Computed values

According to rev-vdW-DF2, C2H5 adsorbed on the Ru(0001) surface at an ethylbenzene precoverage of 1.3 nm⁻² (1.59 nm² cell, PhEt: ethylbenzene) (remark: this method missed its lab check on clean surfaces; the clean surface's cell may differ in width) has a ΔΔE_ads vs. clean surface (positive = weaker binding) of 0.20 eV.

At the optB88-vdW//rev-vdW-DF2 level, SiClI(ads) → SiI(ads) + Cl(ads) on NiSi(010) (Ni/Si termination, b < a < c) (remark: not checked against measurements) shows a ΔE_rxn (species adsorbed separately) of -0.15 eV.

At the optB88-vdW//rev-vdW-DF2 level, the reaction W(CH3)6* → W(CH3)5* + CH3* on Si-terminated tetragonal WSi2(112) precovered with 7.2 H per nm² (1.24 nm² cell) (remark: the same calculation in rev-vdW-DF2 missed its lab check on clean surfaces' barriers; any barrier to entering the layer is left out) shows a TS energy vs. gas-phase reactant of 0.00 eV.

At the r2SCAN ΔSCF level, Al on Hf's site next to La on Zr's site in HfZrO4 (Pc) (polar orthorhombic phase, Hf and Zr in alternate (001) planes, charge -2, atom: Zr with 7 O at 1.99 to 2.32 Å, 3.8 Å from the defect) (remark: such values missed their lab check, which had only other elements) shows a change in zirconium 3d binding energy from its perfect-crystal value of -0.57 eV, a Zr 3d BE shift due to initial-state effects, relative to the perfect lattice of -0.57 eV and a final-state contribution to the Zr 3d core-level shift relative to the perfect crystal of 0.00 eV.

According to LDA on PBEsol geometries, randomly placed interstitial O atoms in AlCo (Pm-3m) (concentration of 2.8 per 100 lattice sites, magnetic moments initialized parallel) (remark: the interstitials may not be on their most stable site) has a mean absolute value of the on-site magnetic moments m_i of 0.00 Bohr magnetons and a largest absolute magnetic moment on any atom of 0.01 Bohr magnetons.

At the B2GP-PLYP-D3(BJ)//ωB97X-D3(BJ) level, the gas-phase dissociative ionization e⁻ + Co(tBu-dad)2 → Co(tBu-dad) + tBu-dad⁺ + 2 e⁻ (tBu-dad: 1,4-di-tert-butyl-1,4-diazabutadiene) (remark: not checked against measurements; a ground state's spin is unsure) shows a thermochemical threshold at 0 K of 11.40 eV.

At the r2SCAN on HSE06 geometries level, the complex formed by an Al vacancy and substitutional Hf on the Al site (V_{Al}–Hf_{Al}) in sapphire (Al2O3) (charge +1, spin 3/2, about C1 symmetry, nucleus: O with 3 Al at 1.89 to 1.95 Å, 3.23 Å from the atom with the most spin) (remark: the ground state is unsure) shows a ¹⁷O nuclear quadrupole coupling e²Qq/h of -11.9 MHz and a net unpaired spin inside the atomic Voronoi polyhedron of 0.733 electrons.

At the rev-vdW-DF2 level, the reaction Co(EtCp)* → Co(cyclo[C(CHCH3)CHCHCHCH])* + H* on Co/Si-terminated CoSi2(110) (remark: this method missed its lab check) shows an activation energy from the adsorbed reactant of 0.65 eV.

At the LDA on r2SCAN+rVV10 geometries level, the short-circuited Ru/wz-AlN/Ru heterostructure with all layers (0001)-oriented (8 cation planes thick, hcp Ru strained to fit the film, abrupt single-domain model, with 2/3 N added for each outermost cation at its top interface, polarized away from the top interface) (remark: not checked against measurements) shows an electric field in the film perpendicular to the interfaces (positive in the polarisation direction) of 7.2 MV/cm.

At the ωB97X-D3(BJ) level, the product complex of the gas-phase ligand exchange TaI5 + Al(N(CH3)2)3 → Ta(N(CH3)2)I4 + Al(N(CH3)2)2I (singlet) shows a ΔS with respect to the free reactants at 298 K and 1 bar of -170.0 J/(mol K), a length of the additional I-Al bond between the two reactants of 2.77 Å, a bond order (Mayer) of the additional I···Al bonding interaction between the reactants of 0.51 and a Hirshfeld partial charge summed over the first reactant's atoms of -0.03 e.

At the HSE06-D3//r2SCAN+rVV10 level, EtSH adsorbed on a free monolayer of MoSe2 (coverage 0.66 per nm², intact) (remark: not checked against measurements) shows an E_ads (negative for stable adsorption) of -0.50 eV.

At the binary-encounter-Bethe (BEB) theory on G0W0 levels//ωB97X-D3(BJ) level, gaseous Te(OH) (name: hydroxotellurium) (remark: not checked against measurements) shows an electron energy at the peak of the ionisation cross section of 62 eV.